Relaxed structures from a DFT study of the aqueous equilibrium [Ce(H2O)8]³⁺ + C3H5O3⁻ ⇌ [Ce(C3H5O3)(H2O)7]²⁺ + H2O; ligand, in any protonation state: L-lactate

They can include metastable forms and fragments. Learned potentials proposed many of the starting structures.

A dissolved species (3 C, 1 Ce, 17 H and 9 O atoms, charge +2, doublet), relaxed in B3LYP-D4 in a continuum of water:
30
pbc="F F F"
Ce -0.211 0.48 1.168
O 0.088 -0.504 -2.94
C 0.909 -1.622 -2.548
C 2.355 -1.299 -2.874
C 0.691 -1.875 -1.044
O 1.057 -0.935 -0.256
O 0.142 -2.928 -0.66
H 0.578 -2.515 -3.098
H 2.474 -1.163 -3.96
H 2.67 -0.377 -2.362
H 3.011 -2.121 -2.55
O -2.673 0.666 0.541
O -0.226 1.553 -1.118
O -1.244 0.503 3.514
O -0.467 2.966 1.795
O 2.123 1.211 1.883
O -0.923 -1.926 1.671
H -0.969 2.108 -1.401
H -0.607 -2.469 0.904
H 0.066 3.597 1.285
H -1.708 1.303 3.809
H 2.849 0.566 1.859
H -2.937 1.381 -0.061
H -0.825 -0.811 -3.056
H -3.33 0.668 1.256
H -1.369 3.326 1.784
H -0.102 0.864 -1.819
H -1.799 -0.241 3.795
H 2.242 1.714 2.705
H -1.867 -2.12 1.777

A dissolved species (3 C, 1 Ce, 15 H and 8 O atoms, charge +2, doublet), relaxed in B3LYP-D4 in a continuum of water:
27
pbc="F F F"
Ce -0.158 1.07 0.801
O 1.564 -2.447 0.275
C 1.598 -1.997 -1.088
C 0.215 -2.073 -1.736
C 2.117 -0.553 -1.13
O 1.787 0.219 -0.157
O 2.778 -0.19 -2.113
H 2.311 -2.621 -1.648
H 0.263 -1.736 -2.783
H -0.503 -1.44 -1.192
H -0.147 -3.112 -1.72
O -1.214 3.395 0.874
O -0.174 -1.177 1.859
O -2.574 0.38 0.495
O -0.459 1.744 -1.645
O 0.855 2.136 2.865
H 1.415 -3.406 0.275
H -1.681 3.668 1.68
H -1.782 3.67 0.137
H -1.01 -1.662 1.948
H 0.428 -1.74 1.297
H -2.73 -0.554 0.277
H -3.115 0.887 -0.132
H 0.047 1.235 -2.298
H -1.359 1.806 -2.003
H 1.081 1.567 3.62
H 0.445 2.93 3.245

A dissolved species (3 C, 1 Ce, 17 H and 9 O atoms, charge +2, doublet), relaxed in B3LYP-D4 in a continuum of water:
30
pbc="F F F"
Ce -0.411 0.609 1.137
O 0.977 0.065 -2.759
C 1.047 -1.353 -2.555
C 2.408 -1.913 -2.962
C 0.76 -1.634 -1.077
O 1.033 -0.713 -0.237
O 0.276 -2.743 -0.764
H 0.251 -1.845 -3.137
H 3.211 -1.452 -2.367
H 2.433 -3.003 -2.813
H 2.591 -1.707 -4.028
O -2.964 0.753 1.214
O -0.825 1.419 -1.217
O -0.627 0.37 3.665
O -0.728 3.078 1.761
O 1.923 1.367 1.85
O -1.149 -1.821 1.394
H -1.723 1.397 -1.582
H -0.701 -2.341 0.678
H -1.004 3.679 1.05
H -0.506 1.161 4.214
H 2.592 0.669 1.943
H -3.46 0.061 0.746
H 1.039 0.245 -3.71
H -3.369 1.592 0.939
H -1.32 3.272 2.506
H -0.24 0.954 -1.869
H -1.429 -0.061 4.004
H 2.008 1.918 2.645
H -2.095 -2.023 1.329

A dissolved species (3 C, 1 Ce, 17 H and 9 O atoms, charge +2, doublet), relaxed in B3LYP-D4 in a continuum of water:
30
pbc="F F F"
Ce 0.147 -0.695 -0.78
O -2.273 1.416 3.27
C -1.719 2.073 2.14
C -0.658 3.106 2.529
C -1.144 1.08 1.132
O -0.934 -0.122 1.466
O -0.848 1.496 -0.031
H -2.559 2.582 1.642
H -0.295 3.644 1.641
H -1.093 3.836 3.228
H 0.198 2.613 3.017
O 1.444 1.078 -2.141
O 0.716 -2.7 0.757
O 2.333 -0.136 0.455
O -1.707 -2.438 -1.036
O 1.507 -2.12 -2.443
O -1.211 -0.155 -2.894
H -1.585 0.869 3.682
H 1.848 1.799 -1.633
H 2.151 0.74 -2.714
H 0.919 -2.47 1.678
H 1.456 -3.257 0.464
H 3.059 0.248 -0.062
H 2.734 -0.837 0.993
H -2.108 -2.631 -1.898
H -1.551 -3.299 -0.616
H 2.402 -2.371 -2.164
H 1.088 -2.947 -2.731
H -1.511 -0.887 -3.457
H -0.804 0.487 -3.497

A dissolved species (3 C, 1 Ce, 15 H and 8 O atoms, charge +2, doublet), relaxed in B3LYP-D4 in a continuum of water:
27
pbc="F F F"
Ce -0.866 0.212 -0.849
O 1.601 -1.412 3.347
C 1.5 -0.078 2.873
C 2.872 0.567 2.66
C 0.676 0.002 1.589
O 0.483 -1.036 0.892
O 0.216 1.128 1.221
H 0.947 0.48 3.644
H 3.435 0.024 1.884
H 3.443 0.536 3.6
H 2.765 1.617 2.348
O -0.608 -2.202 -1.657
O -3.078 -0.833 -0.235
O 1.331 0.792 -1.983
O -1.534 0.49 -3.304
O -2.303 2.314 -0.735
H 2.022 -1.957 2.663
H 0.217 -2.648 -1.404
H -0.713 -2.366 -2.608
H -3.904 -0.346 -0.387
H -3.256 -1.75 -0.502
H 1.561 0.326 -2.803
H 2.126 0.747 -1.426
H -0.882 0.276 -3.992
H -2.368 0.094 -3.604
H -2.643 2.604 0.127
H -3.04 2.42 -1.358

A dissolved species (3 C, 1 Ce, 13 H and 7 O atoms, charge +2, doublet), relaxed in B3LYP-D4 in a continuum of water:
24
pbc="F F F"
Ce 0.144 -0.822 0.831
O -0.767 0.576 -1.04
C -0.061 0.762 -2.277
C 0.431 2.197 -2.426
C 1.096 -0.245 -2.293
O 1.304 -0.901 -1.206
O 1.766 -0.367 -3.327
H -0.735 0.504 -3.111
H 0.939 2.323 -3.393
H 1.132 2.453 -1.616
H -0.424 2.889 -2.392
O -1.605 -2.635 0.648
O -1.69 0.532 1.913
O 1.106 -2.391 2.603
O 1.521 0.939 1.998
H 1.377 -2.033 3.464
H -1.69 1.497 1.795
H -2.006 -3.007 1.451
H 1.429 1.059 2.957
H -1.485 1.222 -0.949
H 2.476 0.975 1.819
H -2.331 -2.534 0.011
H 0.679 -3.242 2.793
H -2.604 0.248 1.748

A dissolved species (3 C, 1 Ce, 17 H and 9 O atoms, charge +2, doublet), relaxed in B3LYP-D4 in a continuum of water:
30
pbc="F F F"
Ce 0.493 -0.816 -0.443
O -1.096 4.086 -0.125
C -0.589 3.267 0.919
C -1.578 3.128 2.08
C -0.182 1.887 0.405
O -0.596 1.482 -0.719
O 0.545 1.149 1.139
H 0.329 3.761 1.276
H -1.135 2.544 2.9
H -2.497 2.622 1.742
H -1.841 4.126 2.461
O 1.906 -0.266 -2.504
O 0.731 -1.892 1.908
O -1.029 -0.914 -2.532
O 0.738 -3.289 -1.117
O 2.999 -1.062 0.135
O -1.84 -1.464 0.37
H 0.551 -3.952 -0.433
H 3.598 -1.472 -0.509
H 0.794 -2.86 1.953
H -1.338 -1.797 -2.791
H -1.923 -2.083 1.113
H 1.488 -0.433 -3.365
H -2.503 -1.74 -0.282
H -1.835 3.623 -0.551
H 1.591 -3.551 -1.5
H 3.171 -1.515 0.976
H -1.831 -0.371 -2.466
H 2.83 -0.547 -2.597
H 0.049 -1.651 2.556

A dissolved species (3 C, 1 Ce, 19 H and 10 O atoms, charge +2, doublet), relaxed in B3LYP-D4 in a continuum of water:
33
pbc="F F F"
Ce 0.438 -0.116 1.093
O -1.366 1.86 -2.142
C -2.001 0.609 -2.43
C -1.28 -0.138 -3.55
C -2.056 -0.218 -1.139
O -1.612 0.319 -0.072
O -2.512 -1.38 -1.195
H -3.049 0.797 -2.727
H -1.811 -1.067 -3.798
H -0.25 -0.385 -3.251
H -1.247 0.492 -4.453
O -0.259 -0.412 3.544
O 1.962 -2.02 1.973
O 0.983 1.619 -0.735
O -0.235 2.202 2.046
O 2.711 0.938 1.706
O 1.423 -1.299 -0.966
O -0.974 -2.289 0.956
H -1.348 2.391 -2.954
H 0.22 0.109 4.209
H -0.261 -1.323 3.882
H 2.866 -2.046 1.62
H 2.062 -2.071 2.937
H 1.267 2.494 -0.429
H 0.167 1.77 -1.275
H -0.819 2.175 2.82
H -0.693 2.765 1.401
H 2.752 1.903 1.808
H 3.167 0.576 2.482
H 1.811 -2.181 -0.849
H 2.063 -0.797 -1.494
H -1.614 -2.159 0.214
H -0.507 -3.118 0.77

A dissolved species (3 C, 1 Ce, 17 H and 9 O atoms, charge +2, doublet), relaxed in B3LYP-D4 in a continuum of water:
30
pbc="F F F"
Ce -0.412 0.711 -0.008
O 1.053 -1.258 0.661
C 1.987 -1.857 -0.248
C 1.492 -3.211 -0.746
C 2.197 -0.869 -1.405
O 1.402 0.134 -1.466
O 3.107 -1.101 -2.217
H 2.956 -1.975 0.264
H 2.24 -3.666 -1.411
H 1.333 -3.887 0.109
H 0.544 -3.101 -1.295
O 1.077 1.603 1.873
O -1.737 1.265 -2.15
O -1.442 -0.324 2.132
O -1.741 -1.377 -0.763
O 0.393 3.036 -0.822
O -2.146 2.434 0.886
H -1.909 2.204 -2.324
H -2.709 -1.353 -0.701
H -2.336 -0.691 2.047
H -2.131 2.618 1.839
H 0.222 3.787 -0.231
H 1.22 1.023 2.638
H 0.876 2.478 2.242
H -2.586 0.815 -2.288
H -2.165 3.305 0.458
H 1.337 3.09 -1.04
H -1.47 0.242 2.919
H -1.472 -2.2 -0.323
H 0.82 -1.876 1.372

A dissolved species (3 C, 1 Ce, 19 H and 10 O atoms, charge +2, doublet), relaxed in B3LYP-D4 in a continuum of water:
33
pbc="F F F"
Ce 0.207 -0.301 -1.229
O -2.451 0.718 2.813
C -1.122 1.073 3.183
C -0.681 0.296 4.42
C -0.165 0.858 2.004
O -0.682 0.387 0.939
O 1.042 1.158 2.148
H -1.092 2.156 3.406
H 0.311 0.633 4.755
H -1.398 0.466 5.238
H -0.638 -0.784 4.207
O -0.213 2.231 -1.487
O -0.023 0.116 -3.771
O -0.635 -2.645 -1.904
O -2.334 -0.109 -1.724
O 2.26 -1.379 -2.381
O 1.124 -1.995 0.503
O 2.266 0.793 -0.177
H -2.772 -0.942 -1.96
H 2.2 -1.549 -3.334
H 1.45 -1.566 1.311
H 0.053 2.773 -0.727
H 1.916 1.002 0.739
H 0.037 -3.345 -1.929
H 0.763 0.429 -4.245
H -2.402 0.438 1.879
H 1.864 -2.537 0.186
H -1.097 -2.703 -2.756
H -0.744 0.703 -4.049
H 2.504 1.646 -0.572
H 0.188 2.659 -2.261
H 3.106 -0.921 -2.251
H -2.843 0.242 -0.975

A dissolved species (3 C, 1 Ce, 17 H and 9 O atoms, charge +2, doublet), relaxed in B3LYP-D4 in a continuum of water:
30
pbc="F F F"
Ce -0.478 0.7 -0.192
O 0.708 -1.352 0.726
C 1.947 -1.842 0.197
C 1.785 -3.232 -0.41
C 2.447 -0.818 -0.834
O 1.667 0.158 -1.111
O 3.567 -0.995 -1.339
H 2.693 -1.873 1.01
H 1.085 -3.21 -1.259
H 2.757 -3.607 -0.761
H 1.402 -3.929 0.352
O 1.055 1.568 1.679
O -2.421 1.426 -1.759
O -1.976 -0.367 1.623
O -1.261 -1.276 -1.646
O 0.243 2.883 -1.354
O -1.75 2.652 1.055
H -2.834 2.265 -1.499
H -2.195 -1.385 -1.885
H -2.886 -0.03 1.66
H -1.849 2.527 2.012
H -0.316 3.671 -1.266
H 1.579 0.893 2.14
H 0.645 2.102 2.378
H -3.156 0.803 -1.873
H -1.329 3.521 0.958
H 1.147 3.184 -1.168
H -1.65 -0.317 2.537
H -0.964 -2.148 -1.34
H 0.338 -1.974 1.372

A dissolved species (3 C, 1 Ce, 21 H and 11 O atoms, charge +2, doublet), relaxed in B3LYP-D4 in a continuum of water:
36
pbc="F F F"
Ce -0.508 -0.97 0.556
O 0.055 3.204 -0.449
C 0.977 2.707 -1.421
C 2.196 3.614 -1.559
C 1.382 1.254 -1.125
O 1.1 0.785 0.023
O 1.947 0.601 -2.033
H 0.418 2.686 -2.369
H 2.869 3.239 -2.344
H 1.879 4.634 -1.825
H 2.754 3.653 -0.608
O -0.376 0.171 2.891
O -1.726 1.324 0.525
O -0.867 -2.769 2.434
O -1.304 -3.264 -0.431
O 1.1 -1.91 -1.316
O -1.443 -0.433 -1.813
O 1.759 -1.588 1.728
O -3.042 -1.201 1.127
H 0.534 3.388 0.376
H 0.514 0.115 3.275
H -0.583 1.118 2.855
H -2.572 1.377 0.056
H -1.145 2.018 0.127
H -0.355 -2.635 3.247
H -0.66 -3.673 2.147
H -2.263 -3.412 -0.414
H -1.043 -3.372 -1.359
H 1.801 -2.47 -0.949
H 1.557 -1.092 -1.641
H -0.962 -0.878 -2.529
H -1.414 0.511 -2.036
H 1.912 -2.538 1.852
H 2.531 -1.268 1.235
H -3.358 -2.105 1.284
H -3.661 -0.82 0.485

A dissolved species (3 C, 1 Ce, 19 H and 10 O atoms, charge +2, doublet), relaxed in B3LYP-D4 in a continuum of water:
33
pbc="F F F"
Ce 0.409 0.295 -0.634
O -1.579 -0.575 0.688
C -1.691 -0.488 2.116
C -1.618 -1.866 2.765
C -0.573 0.441 2.611
O 0.294 0.819 1.756
O -0.575 0.763 3.814
H -2.651 -0.006 2.366
H -1.745 -1.778 3.854
H -2.424 -2.507 2.375
H -0.649 -2.345 2.555
O -0.265 -1.854 -1.947
O 2.566 1.594 0.006
O -0.433 2.763 -0.293
O 1.462 -1.701 0.669
O -1.772 0.757 -2.014
O 0.964 1.637 -2.805
O 2.494 -0.767 -1.876
H -2.276 -1.144 0.326
H 0.186 -2.66 -1.646
H -1.211 -2.064 -1.908
H 2.487 2.005 0.882
H 2.812 2.316 -0.593
H -0.621 2.912 0.648
H -1.275 2.919 -0.749
H 1.592 -1.526 1.614
H 2.338 -1.936 0.324
H -2.573 0.446 -1.562
H -1.802 0.346 -2.893
H 0.559 2.517 -2.874
H 1.911 1.779 -2.961
H 2.37 -0.875 -2.832
H 3.288 -0.217 -1.786

A dissolved species (3 C, 1 Ce, 17 H and 9 O atoms, charge +2, doublet), relaxed in B3LYP-D4 in a continuum of water:
30
pbc="F F F"
Ce 1.122 -0.12 -0.28
O -2.843 1.027 1.229
C -2.843 -0.415 1.232
C -4.053 -0.992 0.524
C -1.506 -0.834 0.608
O -1.327 -0.67 -0.638
O -0.547 -1.176 1.36
H -2.827 -0.708 2.29
H -4.08 -0.666 -0.528
H -4.017 -2.092 0.546
H -4.976 -0.662 1.024
O 2.323 0.319 1.945
O 1.592 -1.352 -2.477
O 3.314 1.067 -0.893
O 0.406 1.447 -2.19
O 2.282 -2.336 0.282
O -0.105 1.86 0.914
H 3.665 1.725 -0.272
H 2.238 1.209 2.323
H -0.068 2.675 0.39
H 2.301 -2.013 -2.506
H -0.55 1.612 -2.239
H 3.18 -2.469 -0.063
H -3.14 1.337 0.356
H -1.06 1.72 1.105
H 3.268 0.103 1.995
H 2.328 -2.573 1.222
H 3.404 1.465 -1.775
H 0.819 2.325 -2.202
H 1.701 -0.814 -3.278

A dissolved species (3 C, 1 Ce, 21 H and 11 O atoms, charge +2, doublet), relaxed in B3LYP-D4 in a continuum of water:
36
pbc="F F F"
Ce 1.231 0.22 -0.13
O -3.802 0.237 -0.689
C -3.567 -0.264 0.623
C -4.196 -1.646 0.797
C -2.064 -0.292 0.921
O -1.288 0.017 -0.032
O -1.684 -0.617 2.077
H -4.014 0.433 1.355
H -4.084 -1.995 1.833
H -3.723 -2.376 0.121
H -5.271 -1.593 0.564
O 0.582 0.983 2.266
O 1.713 -2.008 -1.39
O 0.155 2.576 -0.53
O 3.437 -0.705 0.874
O 2.909 0.801 -2.034
O 0.712 -1.834 1.402
O 0.047 0.077 -2.485
O 2.823 2.189 0.541
H 0.373 1.927 2.332
H 3.487 1.93 1.2
H -0.903 0.08 -2.282
H 3.219 1.72 -2.015
H 2.622 -2.342 -1.346
H 3.371 -1.628 1.165
H 0.553 3.12 -1.228
H -0.171 -1.606 1.774
H -2.92 0.39 -1.079
H 0.19 0.855 -3.048
H 4.211 -0.675 0.289
H -0.779 2.485 -0.779
H -0.266 0.507 2.427
H 2.647 0.632 -2.952
H 2.361 2.947 0.932
H 0.575 -2.629 0.864
H 1.513 -1.918 -2.335

A dissolved species (3 C, 1 Ce, 17 H and 9 O atoms, charge +2, doublet), relaxed in B3LYP-D4 in a continuum of water:
30
pbc="F F F"
Ce 0.59 0.766 0.125
O -0.21 -1.567 0.771
C -0.651 -2.504 -0.223
C -2.174 -2.571 -0.289
C -0.051 -2.065 -1.566
O 0.456 -0.891 -1.616
O -0.109 -2.855 -2.522
H -0.24 -3.498 0.02
H -2.595 -1.596 -0.584
H -2.578 -2.85 0.697
H -2.489 -3.33 -1.019
O -1.841 1.035 0.978
O 0.745 0.692 2.704
O 0.886 3.229 0.85
O 2.354 1.695 -1.525
O 2.822 -0.382 0.691
O -0.728 2.15 -1.628
H 2.293 2.643 -1.724
H -1.671 1.93 -1.69
H 0.376 3.901 0.37
H -0.096 0.579 3.174
H -2.31 1.85 0.735
H 3.447 -0.443 -0.049
H 1.342 0.024 3.08
H -0.39 2.084 -2.535
H -2.435 0.311 0.722
H -0.64 -1.747 1.621
H 2.38 1.253 -2.389
H 0.78 3.444 1.79
H 2.739 -1.288 1.032

A dissolved species (3 C, 1 Ce, 19 H and 10 O atoms, charge +2, doublet), relaxed in B3LYP-D4 in a continuum of water:
33
pbc="F F F"
Ce -0.473 0.951 0.574
O 2.165 -2.476 -0.486
C 1.755 -2.069 -1.812
C 0.551 -2.893 -2.219
C 1.486 -0.553 -1.726
O 0.313 -0.189 -1.375
O 2.439 0.238 -1.899
H 2.594 -2.232 -2.505
H 0.826 -3.957 -2.277
H -0.267 -2.774 -1.493
H 0.189 -2.571 -3.207
O 1.82 2.04 0.105
O 0.29 1.7 2.933
O -0.784 2.905 -1.113
O 1.066 -0.893 1.503
O -2.631 0.407 -0.744
O -1.997 -0.487 2.124
O -2.271 2.577 1.507
H -3.463 0.329 -0.252
H 1.422 -1.538 0.844
H -2.674 -1.006 1.662
H 0.013 3.097 -1.633
H 2.47 1.949 0.819
H -2.672 3.177 0.858
H 0.865 1.08 3.409
H 3.108 -2.28 -0.373
H -2.585 -0.386 -1.302
H -0.413 1.934 3.56
H -1.486 2.759 -1.767
H 0.737 -1.42 2.246
H -1.56 -1.111 2.724
H -3.017 2.169 1.976
H 2.184 1.524 -0.658

A dissolved species (3 C, 1 Ce, 15 H and 8 O atoms, charge +2, doublet), relaxed in B3LYP-D4 in a continuum of water:
27
pbc="F F F"
Ce -0.163 -0.643 -0.653
O 1.34 1.089 0.398
C 1.636 1.061 1.805
C 0.814 2.096 2.568
C 1.346 -0.361 2.307
O 0.678 -1.124 1.522
O 1.748 -0.682 3.435
H 2.712 1.254 1.943
H -0.263 1.889 2.468
H 1.023 3.103 2.174
H 1.083 2.079 3.634
O -1.968 -0.853 -2.498
O -1.777 1.269 -0.23
O 0.904 -2.709 -1.699
O -1.965 -2.201 0.277
O 1.051 0.402 -2.65
H -1.843 -1.556 -3.156
H 1.526 1.238 -2.514
H 0.484 -3.57 -1.536
H -1.664 1.753 0.604
H -2.021 -2.295 1.242
H 0.556 0.513 -3.477
H -2.731 1.108 -0.316
H 1.103 -2.69 -2.649
H 1.455 1.985 0.043
H -2.185 -0.057 -3.011
H -2.88 -2.099 -0.031

A dissolved species with 12 outer waters (3 C, 1 Ce, 43 H and 22 O atoms, charge +2, doublet), relaxed in B3LYP-D4 in a continuum of water:
69
pbc="F F F"
Ce 0.314 0.037 0.02
O -1.725 -1.078 1.048
C -2.23 -0.793 2.349
C -2.468 -2.074 3.143
C -1.241 0.151 3.04
O -0.212 0.503 2.392
O -1.511 0.534 4.205
H -3.178 -0.235 2.252
H -2.887 -1.843 4.133
H -3.183 -2.716 2.606
H -1.525 -2.627 3.274
O 0.026 -2.259 -1.257
O 1.918 1.854 1.046
O -0.942 2.302 0.089
O 1.365 -1.809 1.504
O -1.704 0.063 -1.751
O 0.826 1.247 -2.321
O 2.784 -0.336 -0.728
H -2.456 -1.374 0.448
H 0.731 -2.874 -0.946
H 0.29 -2.004 -2.173
H 1.373 2.524 1.527
H 2.632 2.37 0.611
H -0.733 2.85 0.878
H -1.906 2.338 -0.063
H 2.063 -1.325 2.006
H 1.818 -2.487 0.961
H -2.349 -0.657 -1.525
H -1.389 -0.13 -2.646
H 0.209 1.942 -2.594
H 1.733 1.638 -2.363
H 2.967 -1.103 -1.315
H 3.129 0.436 -1.227
O 0.192 3.64 2.212
H 0.383 4.589 2.183
H 0.006 3.421 3.164
O 3.932 3.483 -0.021
H 3.714 4.428 -0.007
H 4.799 3.414 0.411
O 3.177 -2.39 -2.576
H 2.453 -2.028 -3.139
H 3.982 -2.377 -3.115
O 3.426 1.938 -2.19
H 3.71 2.595 -1.51
H 4.054 2 -2.924
O -2.2 -3.888 -1.844
H -1.393 -3.353 -1.658
H -2.168 -4.064 -2.797
O 2.217 -3.694 -0.375
H 2.72 -3.414 -1.173
H 2.242 -4.662 -0.355
O -0.262 2.861 4.76
H -0.905 3.399 5.246
H -0.713 1.984 4.612
O -5.587 -0.007 -1.151
H -4.964 0.756 -1.133
H -6.042 0.06 -2.004
O 3.04 -0.034 2.776
H 2.706 0.693 2.199
H 3.981 -0.113 2.56
O -3.491 -1.722 -0.814
H -3.347 -2.563 -1.301
H -4.359 -1.311 -1.034
O 0.935 -1.197 -3.624
H 0.514 -1.223 -4.495
H 0.877 -0.264 -3.309
O -3.558 1.943 -1.044
H -2.904 1.356 -1.493
H -3.71 2.678 -1.658

A dissolved species with 12 outer waters (3 C, 1 Ce, 43 H and 22 O atoms, charge +2, doublet), relaxed in B3LYP-D4 in a continuum of water:
69
pbc="F F F"
Ce -0.002 -0.25 0.111
O -1.999 -1.187 1.323
C -2.099 -1.293 2.742
C -2.099 -2.749 3.203
C -0.922 -0.514 3.345
O 0.019 -0.173 2.568
O -0.95 -0.266 4.574
H -3.026 -0.798 3.077
H -2.199 -2.799 4.297
H -2.951 -3.283 2.755
H -1.167 -3.251 2.904
O -0.755 -2.286 -1.343
O 2.139 1.054 0.844
O -0.947 1.99 1.055
O 1.095 -2.409 1.143
O -2.249 0.42 -1.194
O 0.388 1.551 -1.772
O 2.139 -1.051 -1.309
H -2.592 -1.818 0.846
H -0.073 -2.992 -1.402
H -1.582 -2.685 -0.986
H 1.882 1.764 1.488
H 2.571 1.495 0.08
H -0.26 2.421 1.618
H -1.216 2.643 0.383
H 1.96 -2.08 1.492
H 1.325 -3.063 0.458
H -3.016 0.031 -0.748
H -2.206 -0.024 -2.078
H -0.261 2.285 -1.694
H 1.288 1.945 -1.69
H 2.43 -0.592 -2.136
H 2.888 -0.972 -0.698
O 1.143 2.852 2.594
H 1.05 2.502 3.515
H 1.474 3.777 2.669
O 3.055 2.153 -1.557
H 3.229 1.576 -2.334
H 3.459 3.011 -1.753
O -1.85 -1.021 -3.502
H -1.172 -0.469 -3.952
H -1.341 -1.59 -2.878
O -4.414 -1.768 -2.602
H -4.876 -2.389 -3.185
H -3.614 -1.496 -3.098
O -1.827 3.111 -1.354
H -2.274 2.237 -1.423
H -2.335 3.736 -1.892
O 0.285 0.601 -4.315
H 0.09 1.313 -4.944
H 0.258 1.024 -3.417
O 0.847 1.729 5.082
H 0.199 0.987 4.943
H 0.432 2.307 5.741
O 2.081 5.447 2.805
H 1.625 6.077 2.225
H 3.018 5.532 2.566
O 3.352 -1.119 2.012
H 3.037 -0.281 1.595
H 4.181 -1.335 1.56
O -3.265 -2.857 -0.376
H -3.642 -3.721 -0.157
H -3.772 -2.515 -1.158
O 2.924 0.262 -3.568
H 3.542 -0.168 -4.178
H 2.069 0.359 -4.051
O 1.555 -3.721 -1.359
H 1.966 -2.846 -1.55
H 1.954 -4.362 -1.965

A dissolved species with 12 outer waters (3 C, 1 Ce, 45 H and 23 O atoms, charge +2, doublet), relaxed in B3LYP-D4 in a continuum of water:
72
pbc="F F F"
Ce 0.311 0.177 -0.485
O 1.542 4.193 -0.967
C 2.655 3.762 -1.742
C 3.841 4.712 -1.587
C 3.028 2.292 -1.459
O 2.205 1.586 -0.802
O 4.116 1.859 -1.908
H 2.316 3.775 -2.793
H 4.662 4.427 -2.258
H 3.528 5.736 -1.836
H 4.215 4.699 -0.55
O 0.577 1.483 1.773
O -0.627 2.628 -0.742
O -0.623 -1.619 1.262
O -1.121 -1.849 -1.595
O 1.743 -1.171 -2.177
O -0.265 0.97 -2.891
O 2.298 -1.063 0.806
O -2.285 0.461 0.118
H 1.775 4.163 -0.003
H 1.107 0.959 2.424
H -0.314 1.585 2.186
H -1.109 2.958 0.03
H 0.157 3.23 -0.856
H -0.552 -1.314 2.201
H -0.033 -2.405 1.191
H -1.867 -2.086 -1.021
H -1.532 -1.547 -2.441
H 1.543 -2.131 -2.17
H 2.69 -1.099 -1.914
H -0.959 0.425 -3.332
H -0.683 1.831 -2.728
H 2.083 -2.025 0.804
H 3.105 -0.965 0.252
H -2.473 -0.412 0.495
H -2.926 0.527 -0.631
O 1.24 -3.587 0.804
H 1.457 -4.381 1.315
H 1.111 -3.868 -0.134
O -4.108 0.028 -1.884
H -4.307 -0.87 -1.51
H -4.961 0.475 -1.989
O 4.252 -0.706 -1.133
H 5.095 -1.127 -1.357
H 4.31 0.245 -1.433
O -3.195 -2.617 1.674
H -2.272 -2.315 1.489
H -3.644 -1.831 2.026
O 1.982 3.852 1.683
H 1.558 4.5 2.265
H 1.44 3.03 1.767
O -0.744 -0.792 3.867
H -1.308 -0.022 3.648
H -1.343 -1.514 4.171
O -2.283 -3.028 4.385
H -3.023 -2.993 5.011
H -2.701 -3.066 3.5
O 0.747 -3.771 -1.846
H 0.61 -4.501 -2.468
H -0.085 -3.236 -1.838
O -2.276 -0.651 -3.744
H -2.575 -0.998 -4.597
H -3.079 -0.358 -3.245
O -4.426 -2.462 -0.837
H -3.974 -2.584 0.031
H -4.062 -3.151 -1.414
O 1.965 -0.205 3.425
H 1.101 -0.588 3.683
H 2.198 -0.639 2.573
O -2.002 1.466 2.687
H -2.328 1.268 1.781
H -2.496 2.242 2.993

A dissolved species with 12 outer waters (3 C, 1 Ce, 45 H and 23 O atoms, charge +2, doublet), relaxed in B3LYP-D4 in a continuum of water:
72
pbc="F F F"
Ce 0.554 -0.655 0.388
O 0.92 3.434 -1.196
C 2.254 3.124 -1.614
C 3.288 3.963 -0.867
C 2.491 1.628 -1.358
O 2.062 1.162 -0.259
O 3.11 0.959 -2.219
H 2.344 3.299 -2.698
H 4.304 3.7 -1.2
H 3.125 5.032 -1.069
H 3.214 3.79 0.218
O 1.111 0.514 2.616
O -0.591 1.751 0.434
O 0.361 -2.602 2.17
O -0.373 -2.931 -0.701
O 2.155 -1.508 -1.607
O -0.745 -0.215 -1.834
O 2.966 -1.363 1.379
O -1.726 -0.562 1.5
H 0.765 4.412 -1.23
H 1.398 -0.07 3.345
H 0.458 1.155 2.977
H -1.525 1.74 0.129
H -0.083 2.372 -0.135
H 0.808 -2.385 3.015
H -0.564 -2.856 2.373
H -1.326 -3.138 -0.554
H -0.268 -2.898 -1.673
H 2.792 -2.176 -1.272
H 2.67 -0.696 -1.851
H -0.435 -0.814 -2.549
H -0.768 0.699 -2.227
H 3.322 -2.124 0.857
H 3.57 -0.625 1.202
H -2.135 -1.4 1.807
H -2.423 0.011 1.106
O 1.316 -4.707 0.573
H 0.706 -4.26 -0.057
H 1.153 -4.163 1.372
O -2.378 -3.119 2.241
H -2.752 -3.345 1.356
H -3.035 -3.384 2.9
O -3.388 -0.929 -1.622
H -3.79 -0.926 -2.504
H -2.433 -0.703 -1.762
O 2.194 -1.639 3.992
H 2.762 -1.924 4.723
H 2.747 -1.643 3.178
O -3.261 1.23 0.102
H -4.064 1.679 0.455
H -3.554 0.586 -0.577
O 3.555 -3.449 -0.242
H 2.813 -4.051 0.04
H 4.356 -3.989 -0.313
O 0.409 6.096 -1.33
H -0.504 6.265 -1.613
H 0.484 6.54 -0.471
O -5.492 2.497 1.12
H -5.398 3.462 1.161
H -5.688 2.234 2.033
O -0.822 2.24 -2.936
H -0.229 2.752 -2.334
H -1.7 2.632 -2.819
O 0.288 -2.258 -3.344
H 1.159 -2.054 -2.919
H 0.464 -2.518 -4.26
O -3.074 -3.338 -0.378
H -3.479 -4.067 -0.871
H -3.32 -2.504 -0.855
O -0.741 2.498 3.064
H -1.593 2.187 3.406
H -0.788 2.344 2.089
